Formula; Space group; Case; Method; Remark; Transverse orbital magnetoresistance Δρ/ρ (averaged over three axes, with field times mean free path at 100 T nm) [%]; Transverse orbital magnetoresistance Δρ/ρ (averaged over three axes, with field times mean free path at 1000 T nm) [%]; Longitudinal orbital magnetoresistance Δρ/ρ (averaged over three axes, with field times mean free path at 100 T nm) [%]; Longitudinal orbital magnetoresistance Δρ/ρ (averaged over three axes, with field times mean free path at 1000 T nm) [%]
V₂P (divanadium phosphide); No. 62; crystal structure from r2SCAN, cell edges b, a, c in order of increasing length; PBEsol + Boltzmann transport with a constant mean free path; not checked against measurements; 2.4; 51; 1.2; 23
Lu4PdGa12; Im-3m; r2SCAN structure; r2SCAN + Boltzmann transport with a constant mean free path; not checked against measurements; 8.9; 240; 5.4; 42
Sn₄La₃; No. 63; r2SCAN-optimized geometry with lattice parameters a < b < c; PBEsol + Boltzmann transport with a constant mean free path; not checked against measurements; 2.4; 47; 0.86; 11
C14 Be₂W; No. 194; r2SCAN lattice parameters and atomic positions; r2SCAN with spin–orbit coupling + Boltzmann transport with a constant mean free path; not checked against measurements; 2.1; 79; 1.1; 24
Pb₃Ca₅; No. 193; r2SCAN lattice parameters and atomic positions; r2SCAN with spin–orbit coupling + Boltzmann transport with a constant mean free path; not checked against measurements; 2.9; 64; 0.69; 12
Sn₄RhLi; No. 140; r2SCAN lattice parameters and atomic positions; r2SCAN + Boltzmann transport with a constant mean free path; not checked against measurements; 5.4; 140; 2.9; 33
CdZr₂; No. 139; r2SCAN lattice parameters and atomic positions; r2SCAN + Boltzmann transport with a constant mean free path; not checked against measurements; 1.4; 55; 0.74; 18
Ru₂YSi₂; No. 139; r2SCAN lattice parameters and atomic positions; r2SCAN with spin–orbit coupling + Boltzmann transport with a constant mean free path; not checked against measurements; 0.35; 16; 0.13; 6.3
Ir₅Hf₃B₂; No. 127; r2SCAN lattice parameters and atomic positions; HSE06 + Boltzmann transport with a constant mean free path; not checked against measurements; 0.92; 65; 0.50; 17
BaPdSb2; Cmcm; r2SCAN structure, axes a < c < b; r2SCAN + Boltzmann transport with a constant mean free path; "not checked against measurements; without dispersion, so weakly bound layers or chains may lie too far apart"; 3.4; 66; 1.6; 23
C15 Bi₂Rb; -; r2SCAN lattice parameters and atomic positions; HSE06 + Boltzmann transport with a constant mean free path; "not checked against measurements; without dispersion, so weakly bound layers or chains may lie too far apart"; 3.6; 80; 2.4; 46
InPd₂Hf₂; No. 127; r2SCAN lattice parameters and atomic positions; HSE06 + Boltzmann transport with a constant mean free path; not checked against measurements; 1.6; 40; 1.5; 27
Ti2GeC MAX phase; P63/mmc; r2SCAN structure; HSE06 + Boltzmann transport with a constant mean free path; not checked against measurements; 0.73; 21; 0.24; 5.8
Sc2RuIn; P4/mmm; r2SCAN structure; PBEsol + Boltzmann transport with a constant mean free path; not checked against measurements; 1.2; 34; 0.25; 3.4
Pt₃Ca₅; No. 140; r2SCAN lattice parameters and atomic positions; r2SCAN with spin–orbit coupling + Boltzmann transport with a constant mean free path; not checked against measurements; 2.1; 80; 0.84; 24
PtIn2; Fm-3m; r2SCAN structure; HSE06 + Boltzmann transport with a constant mean free path; not checked against measurements; 0.44; 17; 0.23; 10